First-principles data

crystal  symmetry  case  theory  calculated widest gap near the Fermi level [eV]  calculated gap between filled and empty levels [eV]
Al3Ga5N8  Pm, monoclinic  indium replacing gallium (InGa) (site 2 of 5), doped with 20% indium  DFT-LDA  1.864  1.864